Computed values

When a Sn2SeTe(11-20) slab in R-3m, #166 (4.3 Å thick layer) is calculated with PBEsol, the mean distance to the nearest neighbour is 2.792 Å, the distance between the film's outermost nuclei is 2.132 Å and the shortest distance between two atoms is 2.740 Å.
We ran r2SCAN on TiBiFeRuO6 in R3, #146 and found that its net magnetic moment is 0.50 μB per atom.
We ran PBE on TaNb2C3 in P-3m1 and found that its lattice constant a is 3.168 Å and its lattice constant c is 7.752 Å.
We ran PBEsol on a monoclinic CaC2-II(010) slab (4.1 Å thick layer) and found that its ionization potential is 5.86 eV.